crystal & method & Mo-I distance in the transition state (breaking bond) [Å] & magnitude of the transition state's imaginary frequency (rigid slab) [cm-1] & net Bader charge on the adsorbate in the transition state [e] & zero-point correction to the forward barrier [eV] \\
\hline
*Mo(NH₂)(HI)I₂ → *Mo(NH₂)I₂ + *HI on β-Mo₂N(001) (Mo/N-terminated) & rev-vdW-DF2 & 3.58 & 45 & -0.83 & -0.03 \\